Computed values

When La2B4O9 (P-1) is calculated with r2SCAN, the ΔEf is -3.10 eV atom⁻¹.
When the (010) facet of Ti7Sn3H2 (Cmmm) is calculated with r2SCAN, the vacuum work function is 4.01 eV.
Experiment gives Ti2AlN (P63/mmc) a density of 4.3 g/cm³ (hexagonal H phase, calculated from lattice parameters). When Ti2AlN (P63/mmc) is calculated with r2SCAN, the ρ is 4.34 g/cm³, the energy relative to competing phases is -41 meV atom⁻¹, the cohesive energy Ec is 5.73 eV atom⁻¹ and the density of states at the Fermi energy is 0.46 per eV per atom.
When TaRu5Si4 (P4/mmm) is calculated with r2SCAN, the ΔEf is -0.62 eV atom⁻¹.